| formula | space group | system | functional | remark | mean electron mass [electron masses] | measured |
|---|---|---|---|---|---|---|
| Zn3Mg3S5Te | #156 | - | GLLB-SC | - | 0.24 | - |
| TiO2-II | - | - | GFN1-xTB (tight binding) | doubtful | 4.26 | TiO2 (anatase, I41/amd): electron mass = 1 m_e (single crystal) |
| Ge3Hf3N8 | P-6 | - | PBE | - | 0.33 | - |
| Ge3SiO8 | #12 | -0.8% [001] uniaxial strain | rev-vdW-DF2 | - | 0.28 | - |
| Zn3BeS4 | #160 | - | r²SCAN | - | 0.23 | - |
| AlScN2 | #166 | +3% [11-20] uniaxial strain | optB88-vdW | doubtful | 0.40 | - |
| P2FeGaO6 | #160 | - | PBE+U | - | 1.55 | - |
| PbRbI2Br | #47 | P = 6 GPa | revTPSS | - | 0.27 | - |